{"compound": "hydroxylated monoclinic HfO2 (-111) facet with 2.3 terminal OH and 2.3 μ-OH groups per nm²", "system": "C atom (bonded to 3 H and C; one of 3 alike) of intact adsorbed tBuOH, surface concentration Γ = 0.76 nm⁻²", "method": "HSE06 ΔSCF on r2SCAN+rVV10 geometries", "remark": "not checked against measurements", "core-level C 1s binding-energy shift (relative to C bonded to 3 H and C in gaseous tBuOH) [eV]": -0.49}
{"compound": "single interstitial Zn atom in a-W4N", "system": "relaxed from the largest voids, site-averaged", "method": "RPBE on r2SCAN geometries", "remark": "not checked against measurements; a learned potential made the glass", "insertion energy relative to bulk Zn [eV]": 0.95}
{"compound": "zincblende boron nitride", "system": "Br_N", "method": "r2SCAN with HSE06 band edges", "remark": "the host's gap may be too narrow", "donor level (+/0) above Ev [eV]": 5.13, "donor level (+/0) below Ec [eV]": 0.66}
{"compound": "free-standing (010) slab of polar orthorhombic (Pca21) HfO2 with 6 cation layers", "system": "polar axis c, 2×1 cell, bare, doped with 1 Al for Hf and 1 interstitial H per 53 Å² cell, dopants in the second cation layer at the face with the higher vacuum level before doping", "method": "r2SCAN+rVV10", "remark": "not checked against measurements", "dopant solution energy (sources: corundum and H2O, sink: monoclinic HfO2) [eV per Al]": -0.555, "doping-induced change in the vacuum-level step (face with the higher undoped vacuum level minus face with the lower) [eV]": -0.35}
{"compound": "bare Ni(111)", "system": "ordered monolayer of the amine C4H11N (R-NH2 → RNH2*, R = butyl), 3.85 molecules per nm², 1 per cell", "method": "r2SCAN+rVV10 on rev-vdW-DF2 geometries", "remark": "not checked against measurements", "ΔE_rxn per molecule (vs uncoated surface + gas, negative if favourable) [eV]": -1.21, "work function of the surface without the monolayer [eV]": 5.01}
{"compound": "the first transition state in the aqueous cleavage of the W-N bond of WO2(OH)-NHWO2OH (a cluster model of the oxidised surface of a nitride of W) by HO2⁻ (keeping its O-O bond)", "system": "3 further explicit waters, etchant at 1 mol/L, a path on which the metal first binds the new group; at this point: W-O forms", "method": "ωB97M-V/SMD//B3LYP-D4", "Wiberg bond index (WBI) for the W-N bond to the departing group": 0.68, "IAO net charge q(W) of the central atom [e]": 2.02, "IAO-derived partial atomic charge on the N being displaced [e]": -0.97, "Wiberg index of the developing W···O bond": 0.06}
{"compound": "clean AlAs(001) with a c(4×4)β surface reconstruction", "system": "reaction PH2C(CH3)3(g) → PHC(CH3)3* + H* (dissociative adsorption) at the two atoms of one dimer (bare As and bare As), centre dimer within its dimer block, A = 1.28 nm²", "method": "RPBE//r2SCAN+rVV10", "remark": "not checked against measurements", "adsorption energy prior to reaction (negative values indicate binding) [eV]": 0.17, "reaction energy referenced to the separated reactants, for the most favorable site found [eV]": 0.47}
{"compound": "B_Si + H near the HfO2/Si(001) interface", "system": "in the silicon, 8.6 Å away from interface 1 with HfO2, top (001) face", "method": "TASK", "remark": "one site in one model; one charge is only metastable; the same calculation in HSE06 missed its lab check", "E(0/-1) − EV, with EV of Si [eV]": 1.20}
{"compound": "elemental silicon", "system": "Cr_i-Au_Si complex, total magnetic moment 2 μB for q = +1 and 3 μB for q = 0", "method": "HSE06", "remark": "may be a broken-symmetry spin state; such barriers missed their lab check, and real ones can be far lower", "Marcus barrier height for electron trapping at the defect with charge +1 [eV]": 2.11, "classical h⁺ capture barrier (CCD curve crossing, q_initial = 0) [eV]": 0.09, "Marcus-theory energy barrier to hole capture, initial charge 0 [eV]": 0.08}
{"compound": "an O vacancy with added 2 H near the interface of amorphous La2O3 on amorphous SiO2", "system": "1.8 Å into the amorphous La2O3 from interface 1", "method": "HISS", "remark": "one site in one model; a metastable level in HSE06; includes a wider rearrangement of the stack; the same calculation in HSE06 missed its lab check", "(+2/+1) charge transition level above the VBM of amorphous La2O3 [eV]": 4.50, "(+1/0) charge transition level above the VBM of amorphous La2O3 [eV]": 3.22}
{"compound": "a-InGaO (In:Ga = 1:1)", "system": "O atom (bonded to 3 Ga; 2.99 Å from the defect) at an O vacancy with one H 2.1 Å away (charge -1; as H on metal; the missing O was bonded to 1 In and 2 Ga; the metals nearest to the vacant site are Ga at 1.4 Å, In at 1.7 Å, Ga at 2.5 Å, Ga at 3.4 Å and Ga at 3.4 Å)", "method": "r2SCAN", "remark": "not checked against measurements; a learned potential made the glass; the structure isn't a minimum in HSE06; metals trap two of the electrons, and in HSE06 such forms are almost never as stable as charge +1; without the cell's charged background, about 0.2 eV higher per unit of positive charge; with the core hole its sign may differ", "initial-state O 1s binding energy relative to the average for oxygen in the defect-free film [eV]": 0.28, "O 1s BE shift (initial state only, same atom, defective minus pristine) [eV]": 0.09}
{"compound": "aqueous cleavage of the Si-Sb bond of SiF3-SbH2 (a cluster model of antimony-doped silicon) by F⁻", "system": "with 3 extra explicit water molecules and 1 M etchant, via an associative route", "method": "LC-ωPBE-D3(BJ)/SMD//B3LYP-D4", "remark": "this method missed its lab check; no saddle was found, so a constrained structure stands in for it", "ΔG of TS1 for Si-F bond formation at 25 °C with respect to the separate reactants [kJ/mol]": 35.2}
{"compound": "a-GaZnO (Ga:Zn = 1:2)", "system": "O atom (bonded to 4 Zn at 1.92 to 2.11 Å), pristine, quenched model 7", "method": "LAK on r2SCAN geometries", "remark": "such values missed their lab check; a learned potential made the glass", "nuclear quadrupole coupling constant C_Q of ¹⁷O [MHz]": 1.61}
{"compound": "amorphous As2Se3", "system": "reaction As-As + HCl → As-Cl + H-As of one molecule with one As-As bond, at one 2.53 Å bond picked for a low product, with the attacked As bonded to 2 Se and 1 As, and the leaving As to 1 Se and 2 As at angles of 85° and 95° to the bond", "method": "rev-vdW-DF2 on r2SCAN+rVV10 geometries", "remark": "barely checked against measurements; a learned potential made the glass; probably about 0.2 eV too low, to judge by coupled cluster on molecules", "reaction barrier measured from the free molecule and the empty glass [eV]": 1.12, "Ea (from the molecule's lowest state next to the bond) [eV]": 1.10}
{"compound": "clean Cu2O(111) slab", "system": "C atom (in C3H7Cl2Si; bonded to 2 H and 2 C) of reacted Si(nPr)Cl3 (split into C3H7Cl2Si (on Cu and O) and Cl (on Cu)), surface concentration Γ = 0.81 nm⁻²", "method": "HSE06 ΔSCF on r2SCAN+rVV10 geometries", "remark": "its lab check passed, but had no case like this; another termination may be more stable; the surface is metastable, as it has a lower form; includes a rearrangement of the slab; other products may be lower", "C 1s BE (vs. E_vac of the adsorbate-free surface, one-point calibration to experiment) [eV]": 290.46}
{"compound": "reaction Al(N(CH3)2)(iPr-amd)* → Al(N(CH3)2)* + iPr-amd* on Al-terminated Ni2Al3(10-11)", "system": "iPr-amd: N,N'-diisopropylacetamidinate", "method": "optB88-vdW//rev-vdW-DF2", "remark": "this method puts whole depositions too far uphill", "surface reaction energy ΔE, each adsorbate in its own cell [eV]": -0.10}
{"compound": "amorphous InGaZnO_x (In/Ga/Zn molar ratio 3/2/1)", "system": "Ga atom (bonded to 5 O; 3.71 Å from the defect) at interstitial H (charge -1; as H on metal; nearest metals In at 1.8 Å, Ga at 1.9 Å, Ga at 2.3 Å, In at 2.6 Å and Ga at 3.7 Å)", "method": "r2SCAN", "remark": "such values missed their lab check; a learned potential made the glass; usually not the lowest form at this charge; includes a lasting rearrangement of the glass", "nuclear quadrupole coupling constant C_Q of ⁷¹Ga [MHz]": 19.0, "asymmetry parameter η of the electric field gradient tensor": 0.30}
{"compound": "the gas-phase dissociative ionization e⁻ + Pt(CO)2(NCMe) → Pt(CO)(NCMe) + CO⁺ + 2 e⁻", "system": "NCMe: acetonitrile", "method": "r2SCAN-D4//ωB97X-D3(BJ)", "remark": "not checked against measurements", "thermodynamic threshold energy at 0 K [eV]": 14.85}
{"compound": "subsurface interstitial O under the Ru(10-11) surface", "system": "the most weakly bound atom of an adsorbed layer of 15.1 O atoms/nm² (10 per cell), with the others left on the surface, most stable site 2.15 to 4.3 Å deep", "method": "rev-vdW-DF2", "O vib. freq. (fixed host, min. of 3 modes) [cm⁻¹]": 599, "ν_mid(O) (middle of 3 modes, fixed host) [cm⁻¹]": 613, "highest of three vibrational eigenfrequencies with only the O atom free to move [cm⁻¹]": 700}
{"compound": "reaction Co(EtCp)2(g) + 2 SiH3CH3(g) → CoSi2(s) + 2 cyclo[C(CHCH3)CHCHCHCH](g) + 2/7 cyclo[C(CCH2)CHCHCHCH](g) + 43/7 H2(g)", "method": "ωB97M-V with measured sublimation enthalpies and rev-vdW-DF2's formation energy of the solid", "remark": "this method missed its lab check", "heat of reaction at 298 K (ΔH) [eV]": 2.26}
{"compound": "SiF3-SiF3/OH⁻ etch reaction (silicon cluster model, Si-Si bond breaking, aqueous)", "system": "with 3 extra explicit water molecules and 1 M etchant, via an associative route", "method": "LC-ωPBE-D3(BJ)/SMD//B3LYP-D4", "remark": "this method missed its lab check; in ωB97M-V/SMD it lies below a neighboring minimum, so is no barrier from that side", "Gibbs energy of the fourth transition state relative to the separated reactants (Si-O forms and 2 H transfers, 25 °C) [kJ/mol]": -87.2}
{"compound": "metallic rhodium", "space_group": "Fm-3m", "system": "kink in a step parallel to the [1-10] direction on the (110) facet, modeled as a stepped and kinked (10 11 -2) surface, not reconstructed, inter-kink distance = 10.7 Å, terrace width = 9.9 Å", "method": "PBEsol", "kink relaxation energy (unrelaxed minus relaxed) [meV]": 22, "number of missing neighbors within 3.20 Å per kink, in excess of those of the straight step": 1}
{"compound": "bare Ir(111)", "system": "C atom (in C9H15Pt; bonded to H, 2 C and Pt, and to Ir of the surface; one of 2 alike) of the adsorbed product of the step Pt(MeCp)Me3 → C9H15Pt* + H* (Pt(MeCp)Me3 dissociates at a C-H bond of the ring's methyl), coverage 0.98 per nm²", "method": "r2SCAN ΔSCF on r2SCAN+rVV10 geometries", "remark": "not checked against measurements; the product may have lower forms", "core-level C 1s binding-energy shift (relative to C bonded to H, 2 C and Pt in gaseous Pt(MeCp)Me3, C-C 1.43 Å, C-Pt 2.33 Å, after adding the adsorbate-free surface's work function) [eV]": 0.23, "initial-state part of the C 1s shift (relative to C bonded to H, 2 C and Pt in gaseous Pt(MeCp)Me3, C-C 1.43 Å, C-Pt 2.33 Å, after adding the adsorbate-free surface's work function) [eV]": 2.38, "final-state (screening) part of the C 1s shift (relative to C bonded to H, 2 C and Pt in gaseous Pt(MeCp)Me3, C-C 1.43 Å, C-Pt 2.33 Å, after adding the adsorbate-free surface's work function) [eV]": -2.15}
{"compound": "gas-phase dissociation NbF5(OMe2)⁻ → NbF4(OMe2) + F⁻", "method": "ωB97M-V//ωB97X-D3(BJ)", "remark": "not checked against measurements", "0 K dissociation energy [eV]": 3.50}
{"compound": "(100)-oriented orthorhombic Hf0.5Zr0.5O2 on amorphous SiO2", "system": "O vacancy with added 2 F (charge 0; 0.7 Å into the orthorhombic Hf0.5Zr0.5O2 from the interface; nearest its centre are F at 0.9 Å, F at 1.4 Å and Zr at 1.8 Å) in a stack", "method": "PBEsol on HSE06 geometries", "remark": "atoms' shifts narrowly missed their lab check; one small model of the interface; the alloy is an ordered stand-in", "change in Si 2p binding energy on introducing the defect (initial-state model, single atom, higher in value of 2 kinds of site 3.4 Å from the defect centre) [eV]": -0.02, "initial-state Hf 4f BE with the defect minus that without it, for one atom 3.5 Å from the defect center [eV]": 0.08, "initial-state O 1s BE with the defect minus that without it, for one atom 3.7 Å from the defect center [eV]": -0.99, "initial-state Hf 4f BE with the defect minus that without it, for one atom 4.2 Å from the defect center [eV]": -0.18, "initial-state O 1s BE with the defect minus that without it, for one atom 4.3 Å from the defect center [eV]": -0.22}
{"compound": "gaseous SnCl2(NEtMe)", "system": "name: dichloro(ethylmethylamido)tin", "method": "G0W0@ωB97X-D3(BJ)//ωB97X-D3(BJ)", "remark": "not checked against measurements", "ionisation energy of occupied level 1, counted from the highest, degenerate levels grouped [eV]": 8.9, "ionisation energy of occupied level 2, counted from the highest, degenerate levels grouped [eV]": 10.5, "ionisation energy of occupied level 3, counted from the highest, degenerate levels grouped [eV]": 10.5, "ionisation energy of occupied level 4, counted from the highest, degenerate levels grouped [eV]": 10.8, "ionisation energy of occupied level 5, counted from the highest, degenerate levels grouped [eV]": 11.1, "ionisation energy of occupied level 6, counted from the highest, degenerate levels grouped [eV]": 11.2}
{"compound": "amorphous Si3N4 slab bearing 4.3 NH2 and 4.3 NH per square nanometer of surface", "system": "band of the bend of NH bonded to two Si (one mode per cell) at the reacting site before the step N-H* + SiMe3(NMe2) → N-SiMe3* + HNMe2, 1.2 nm² surface cell", "method": "rev-vdW-DF2", "remark": "not checked against measurements; one small patch, and a learned potential made the glass", "surface-normal component of the infrared intensity per cell [km/mol]": 1.2}
{"compound": "gaseous MnH2", "system": "name: manganese dihydride", "method": "r2SCAN-D4//ωB97X-D3(BJ)", "AEA [eV]": 0.52}
{"compound": "MgAl2O4 spinel", "space_group": "Fd-3m", "system": "Gd on Mg's site", "method": "r2SCAN", "N_unpaired (excluding 4f, q = +1)": 0.0, "N_unpaired (excluding 4f, q = 0)": 1}
{"compound": "dimerized Si0.5Ge0.5(100) with OH at the Si end and H at the Ge end of each dimer, on alternating sides of the row", "system": "etch step (*GeH)(*Si)2Si(OH) + HBr(g) → (*GeH)(*Si)2SiBr + H2O(g) (HBr replacing OH), target Si bound before the step to O at 1.66 Å, Ge at 2.47 Å and two Si neighbours at 2.35 and 2.36 Å, 1.66 Å bond severed, in-plane cell area 1.22 nm²", "method": "transition-state theory on r2SCAN+rVV10", "remark": "this method missed its lab check on barriers; one random arrangement of the alloy", "log base 10 of the number of barrier crossings per second per open site from the gas at 25 °C and 1 Torr": -3.2, "log base 10 of the number of barrier crossings per second per open site from the gas at 250 °C and 1 Torr": -0.8, "log base 10 of the number of barrier crossings per second per open site from the gas at 600 °C and 1 Torr": 0.5, "log₁₀[k(25 °C)/s⁻¹] for reaction from the adsorbed complex": -0.1, "log₁₀[k(250 °C)/s⁻¹] for reaction from the adsorbed complex": 5.3, "log₁₀[k(600 °C)/s⁻¹] for reaction from the adsorbed complex": 8.2}
{"compound": "zirconium monocarbide", "space_group": "Fm-3m", "system": "titanium impurity atoms dissolved, chemical-potential range limited by precipitation of the pure elements or by vacancies forming spontaneously, without other compounds as competing phases", "method": "optB86b-vdW on r2SCAN geometries", "remark": "not checked against measurements", "activation energy for interstitial diffusion at equilibrium under Zr-rich conditions, referenced to the most stable site [eV]": 7.97, "activation energy for interstitial diffusion at equilibrium under C-rich conditions, referenced to the most stable site [eV]": 9.16}
{"compound": "monolayer GaSe-type InS on a polar monolayer of α-In2Se3-type In2S3", "system": "1×1 on 1×1 cells, the polar layer strained to fit", "method": "r2SCAN+rVV10", "remark": "not checked against measurements", "biaxial strain of the α-In2Se3-type In2S3 layer [%]": -0.31, "size of the electrostatic potential jump across an isolated α-In2Se3-type In2S3 layer strained to this lattice [V]": 1.648, "biaxial strain of the GaSe-type InS layer [%]": 0.00}